Formula, Symmetry, Case, Functional, Remark, Result
a-HfO2 (6.7 OH/nm²), -, "reaction O-H* + AlMe2(OiPr) → O-AlMe2* + iPrOH (AlMe2(OiPr) = isopropoxodimethylaluminium), 1.19 nm² surface unit cell, gas-phase pressure of 10 Pa", transition-state theory on r2SCAN+rVV10, this method missed its lab check on sticking probabilities; includes a rearrangement of the surface; one patch of a glass that a learned potential made, activation energy for reaction out of the adsorbed state from the Arrhenius equation at 250 °C 0.36 eV; base-10 logarithm of the Arrhenius A factor for reaction from the adsorbed precursor state in s⁻¹ at 250 °C 12.8; log10(k/s⁻¹) from the adsorbed state at 250 °C 9.4
Co(CH2CHCH)(ads) → Co(ads) + CH2CHCH(ads) on Co(0001), -, -, r2SCAN+rVV10//rev-vdW-DF2, this method puts whole depositions too far uphill, ΔE_rxn (species adsorbed separately) -0.07 eV
Mo(321) slab with a CO adsorbate layer, -, slab area 1.11 × 10⁻¹⁴ cm² per cell, RPBE//rev-vdW-DF2, the surface itself rearranges; at best metastable in rev-vdW-DF2, "average binding energy per adsorbate at 17.1 per nm², with negative meaning bound -0.79 eV"
"Ge(OSiH3)2(SiH3)-SiH3 + CH3C(O)OOH reaction in water (Ge–Si bond oxidation, cluster model of SiGe under native oxide)", -, "reactants plus 3 explicit H2O, etchant conc. 1 M, multistep oxidative route", ωB97M-V/C-PCM//B3LYP-D4, this method missed its lab check, "complexation free energy at 25 °C (reactant complex minus separated reactants) 26.6 kJ mol⁻¹; G(TS1) − ΣG(isolated reactants) at 25 °C (Ge–O bond formation and 3 H transfers) 77.3 kJ mol⁻¹; ΔG of the first intermediate (adduct) vs. separated reactants at 25 °C 65.2 kJ mol⁻¹; Gibbs energy of the second transition state relative to the separated reactants (Si-O forms and Ge-O breaks, 25 °C) 89.4 kJ/mol; Gibbs energy of the second intermediate relative to the separated reactants (with the bond whole, 25 °C) 76.5 kJ/mol; Gibbs energy of the third transition state relative to the separated reactants (Ge-O forms, Ge-Si breaks, O-O breaks and H transfer, 25 °C) 87.1 kJ/mol"
gas-phase reaction Si(CH3)3(NHSi(CH3)3) + C6H5OH → Si(CH3)3(OC6H5) + Si(CH3)3(NH2), -, "second reactant: a molecular model of a phenolic hydroxyl; surface modeled: an oxidised carbon mask, or a resist", r2SCAN-D4//ωB97X-D3(BJ), not checked against measurements, ΔHr(T = 298 K) -34.9 kJ mol⁻¹
gas-phase dissociative electron attachment e⁻ + AsH2(NEtMe) → AsH2 + NEtMe⁻, -, -, CCSD(T)//ωB97X-D3(BJ), not checked against measurements, thermochemical threshold at 0 K 1.64 eV
clean β-Si3N4(0001) surface, -, "C atom (bonded to H and 2 C, and to N of the surface; C-C 1.46 to 1.57 Å, C-surface N 1.54 Å) of intact adsorbed aniline, θ = 0.67 nm⁻²", PBEsol ΔSCF on r2SCAN+rVV10 geometries, "not checked against measurements; the surface is metastable, as it has a lower form", "core-level C 1s binding-energy shift (relative to C bonded to H and 2 C in gaseous aniline, 1.39 and 1.40 Å from its heavy neighbours) 2.18 eV"
NiAl(110) with 4.3 Cl per nm² on its terrace, -, "etch step *AlCl2 + *Cl → AlCl3(g) (the Al is an adatom, and takes Cl from the terrace), periodic surface cell, 0.92 nm² in area", rev-vdW-DF2//r2SCAN+rVV10, not checked against measurements, reaction energy including product desorption 1.71 eV; ΔE_rxn before desorption of the products -0.09 eV; desorption energy of the gaseous reaction product 1.80 eV
the reaction Ti(C6H6)2(g) + Si2Cl6(g) + 3 H2(g) → TiSi2(s) + 2 C6H6(g) + 6 HCl(g), -, -, ωB97M-V with measured sublimation enthalpies and rev-vdW-DF2's formation energy of the solid, this method missed its lab check, 298 K reaction enthalpy 1.87 eV
CH3NH2* dissociation to CH3* + NH2* on RuAl(100)-Al, -, -, harmonic transition-state theory on rev-vdW-DF2, this method missed its lab check on barriers, "log10 kb (s⁻¹ per site, unit coverages) at 300 °C -10.7; log10 of the reaction probability per incident gas molecule at 300 °C -8.6"
polar orthorhombic (Pca21) Hf0.25Zr0.75O2 with Ba on 6.25% of the cation sites and compensating vacancies on 3.12% of the O sites, -, "stress-free, one quasi-random Zr23Hf7Ba2O62 cell", LDA, not checked against measurements, BH 192 GPa; Hill-averaged shear modulus 96 GPa
lutetium-doped wurtzite Al0.75Sc0.25N (4.17% of cation sites), -, "0 GPa, Al34Sc12Lu2N48 quasirandom supercell, single configuration", PBEsol, -, "low-frequency dielectric constant for E ⊥ c, clamped cell 9.80; ε33^S (static) 13.18"
α-quartz SiO2, No. 154, "Nb substitutional on Si (Nb(Si)), global-minimum configuration found for each charge state", HSE06, the supercell may bias an open shell's anisotropy; not checked against measurements, "dE_f/dε for biaxial strain in the (001) plane, tension positive, q = 0 -36 meV/%; dE_f/dε for uniaxial stress ∥ [100] (ε > 0 in tension, q = 0, min. over orientations) -30 meV/%; dE_f/dε for uniaxial stress ∥ [100] (ε > 0 in tension, q = 0, max. over orientations) 5 meV/%"
gaseous Ru(allyl)2(CO)2⁺, -, "doublet, cation of: bis(allyl)dicarbonylruthenium", ωB97X-D3(BJ), -, Hirshfeld atomic charge of Ru 0.42 e; least positive Hirshfeld charge on one allyl ligand 0.20 e; most positive Hirshfeld charge on one allyl ligand 0.22 e; algebraically smallest Hirshfeld charge of an individual carbon monoxide ligand 0.08 e; most positive carbonyl ligand charge (Hirshfeld) 0.09 e; Hirshfeld spin population ρ_spin(Ru) 0.60
zinc-blende InP, F-43m, "Pb on In's site, charge +1, no free-carrier scattering", r2SCAN + T-matrix and Boltzmann transport, this method missed its lab check on dopants that give free carriers; the defect's scattering is probably a little low, "κL at 300 K with 1 × 10¹⁷ defects/cm³ 64.0 W/m-K; lattice thermal conductivity κL (300 K, 1e18 defects/cm³) 61.8 W/m-K; κL at 300 K with 1 × 10¹⁹ defects/cm³ 50.1 W/m-K; lattice thermal conductivity (LTC) with 1 × 10^20 defects/cm^3 at T = 300 K 28.4 W/m-K; lattice part of the thermal conductivity at 300 K with 1 × 10²¹ defects per cm³ 12.4 W/m-K"
amorphous Ga-Zn oxide (Ga:Zn = 1:5), -, "O atom (neighbours Ga at 1.84 Å (which has 4 O), Zn at 1.90 Å (3 O), Zn at 1.93 Å (4 O); 2.49 Å from the defect) at an O vacancy holding one H (charge +1; as H on metal; the missing O was bonded to 1 Ga and 3 Zn; nearest metals Zn at 1.5 Å, Zn at 2.1 Å, Zn at 2.1 Å, Ga at 2.4 Å and Zn at 3.4 Å)", r²SCAN, "not checked against measurements; a learned potential made the glass; without the cell's charged background, about 0.2 eV higher per unit of positive charge; with the core hole its sign may differ", "initial-state O 1s core-level shift (CLS) from the mean O binding energy in the defect-free film 0.11 eV; O 1s binding energy shift in the initial-state approximation, relative to the same atom without the defect 0.53 eV"
AlCl3 + SiH4 → Al(SiH3)Cl2 + HCl silylation transition state in the gas phase, -, along the singlet reaction coordinate, ωB97X-D3(BJ), -, magnitude of the imaginary wavenumber 772 cm^-1; internuclear distance R(Al–H) of the additional bond between the two reactant fragments 1.89 Å; Mayer bond order of the additional Al–H bond between the two reactants 0.15; Hirshfeld partial charge summed over the first reactant's atoms -0.06 e
an isolated pair of neutral As and Cs atoms, -, "lowest electronic state found, classical scattering by the repulsive part of the potential, by centre-of-mass energy", scalar-relativistic MP2, not checked against measurements, elastic momentum-transfer cross section Qm at 100 eV 5.26 Å²; elastic momentum-transfer cross section Qm at 300 eV 3.22 Å²
amorphous phase of In-Ga-Zn-O with 2:1:1 cation stoichiometry, -, "O atom (bonded to 3 In; 3.10 Å from the defect) at interstitial H (charge -1; as H on metal; nearest metals Zn at 1.6 Å, In at 1.8 Å, In at 3.2 Å, In at 3.4 Å and Ga at 3.5 Å)", HSE06 on r2SCAN geometries, such values missed their lab check; a learned potential made the glass; usually not the lowest form at this charge; includes a lasting rearrangement of the glass, ¹⁷O quadrupole coupling constant (C_Q) 4.28 MHz
step c-[CH2CH2CH2CH2CH2CH2CH2CH](ad) → c-[CH2CH2CH2CH2CH2CH2CHCH](ad) + H(ad) on the Si-terminated (011) facet of IrSi (b < a < c), -, -, rev-vdW-DF2, -, "d(C–H) at the transition state for the bond being cleaved 1.72 Å; imaginary frequency of the transition state (magnitude, rigid slab) 319 cm^-1; q_Bader(ads) at the TS -0.35 e; E_ZPE(TS) − E_ZPE(IS) -0.18 eV"
S impurity at the Σ5 (210)[001] symmetric tilt grain boundary in face-centered cubic Rh, -, "solute in its most stable interstitial site, area per solute 0.81 nm²", r²SCAN, this method missed its lab check, "solute segregation energy, referenced to a substitutional site in bulk Rh (negative values favour segregation) -1.81 eV"
bare Ru(0001), -, "tetrakis(tert-butoxo)hafnium adsorbed on a full inhibitor layer of trimethoxy(propyl)silane (bound by Si(nPr)(OMe)3 → SiC6H15O3* + ½ H2; 1.9 per nm²), 1.57 nm² cell", rev-vdW-DF2//r2SCAN+rVV10, not checked against measurements, "molecular E_ads, negative for exothermic adsorption -0.83 eV"
"dissociative electron ionisation of an isolated CHI2 molecule giving neutral CHI, I⁺ and 2 outgoing electrons", -, -, B2GP-PLYP-D3(BJ)//ωB97X-D3(BJ), not checked against measurements; a ground state's spin is unsure, thermochemical threshold at 0 K 12.82 eV
superlattice of alternating rutile TiO2 and HfO2 layers in the (110) orientation, -, "alternating 1 and 1 cation layers, stress-free, space group Pm, axes of the ideal rutile cell with a ≤ b", LDA, not checked against measurements; undoped rutile TiO2 comes out much too soft, average a-axis polar displacement of titanium atoms 0.126 Å; mean polar off-centring of titanium along the b axis 0.126 Å; average c-axis polar displacement of titanium atoms 0.089 Å